DFT results

With r²SCAN+U, we obtain for AgCrO2F2 (space group P21/m) (at 300 K) a lattice thermal conductivity (k$_{L}$) of 2.1 W/(m K), a phonon thermal conductivity of the isotopically pure crystal of 2.1 W/(m K), a polycrystalline lattice thermal conductivity (100 nm grain size) of 1.9 W/(m K), a thermal diffusivity of the lattice of 0.76 mm²/s, a ρc_v of 2.71 MJ/(m³ K) and an anharmonic phonon linewidth as a percentage of phonon frequency (weighted by heat capacity) of 7.0. Calculations on electrons in the conduction band of sodium neodymium selenide NaNdSe$_{2}$ (space group R-3m) with r²SCAN with spin–orbit coupling yield a thermopower S with 1e+18 carriers/cm³ at 300 K of -521 uV/K, a thermopower S with 1e+19 carriers/cm³ at 300 K of -324 uV/K, a thermopower S with 1e+20 carriers/cm³ at 300 K of -145 uV/K and a thermopower S with 1e+21 carriers/cm³ at 300 K of -39 uV/K. Calculations on the lithium tungsten nitride Li$_{6}$WN$_{4}$ (space group P4$_{2}$/nmc) with r²SCAN yield a bandgap temperature coefficient dE_g/dT at 300 K of -0.55 meV/K, a zero-point renormalization of the band gap of -471 meV, an E$_{g}$(300 K) − E$_{g}$(static lattice) of -545 meV, a change in band gap from 0 to 300 K of -74 meV and an average ion-clamped dielectric constant of 4.50. With r²SCAN+U, we obtain for NdCrO3 (space group Pnma) a root-mean-square displacement of Nd along one axis at 298 K of 0.065 Å, a root-mean-square displacement of Cr along one axis at 298 K of 0.053 Å and a root-mean-square displacement of O along one axis at 298 K of 0.073 Å. Calculations on Zn$_{4}$TeSe$_{2}$S (space group I-42m) with r²SCAN yield a static dielectric constant κ of 9.7. With r²SCAN, we obtain for the lanthanum cobalt silicide LaCoSi$_{3}$ (space group I4mm) a root-mean-square displacement of lanthanum along the c axis at 298 K of 0.071 Å, an rms displacement of La perpendicular to c at 298 K of 0.068 Å, a root-mean-square displacement of cobalt along the c axis at 298 K of 0.062 Å, an rms displacement of Co perpendicular to c at 298 K of 0.065 Å, a root-mean-square displacement of silicon along the c axis at 298 K of 0.072 Å and an rms displacement of Si perpendicular to c at 298 K of 0.083 Å. With r²SCAN+U and HSE06, we obtain for CaCu3Cr2Sb2O12 (space group Pn-3) a static dielectric constant κ of 12.9. With r²SCAN, we obtain for titanite-type CaGe2O5 (space group C2/c) a strongest infrared line wavenumber of 313 cm^-1, an integrated intensity of the strongest infrared absorption band of 795 km/mol, a sum of infrared (IR) band intensities of 5630 km/mol and a highest polar longitudinal optical phonon frequency of 852 cm^-1. Calculations on electrons in ZrGeTe4 (space group Cmc21) with HSE06 with spin–orbit coupling yield a thermopower S with 1e+18 carriers/cm³ at 900 K of -181 uV/K, a thermopower S with 1e+19 carriers/cm³ at 900 K of -407 uV/K, a thermopower S with 1e+20 carriers/cm³ at 900 K of -243 uV/K and a thermopower S with 1e+21 carriers/cm³ at 900 K of -86 uV/K. Calculations on UB4O8 (space group C2/c) with r²SCAN+U and HSE06 yield a strongest infrared line wavenumber of 910 cm^-1, an integrated intensity of the strongest infrared absorption band of 2987 km/mol, a sum of infrared (IR) band intensities of 14705 km/mol and a highest polar longitudinal optical phonon frequency of 1279 cm^-1. Calculations on the rhenium aluminum germanide ReAlGe (space group I4mm) with r²SCAN yield a root-mean-square displacement of rhenium along the c axis at 298 K of 0.048 Å, an rms displacement of Re perpendicular to c at 298 K of 0.046 Å, a root-mean-square displacement of aluminum along the c axis at 298 K of 0.057 Å, an rms displacement of Al perpendicular to c at 298 K of 0.066 Å, a root-mean-square displacement of germanium along the c axis at 298 K of 0.056 Å and an rms displacement of Ge perpendicular to c at 298 K of 0.059 Å. With r²SCAN, we obtain for the strontium ruthenium hydride Sr$_{2}$RuH$_{6}$ (space group Fm-3m) a mean onsite force constant of the strontium atoms of 87 N/m, a mean onsite force constant of the ruthenium atoms of 440 N/m and a mean onsite force constant of the hydrogen atoms of 76 N/m.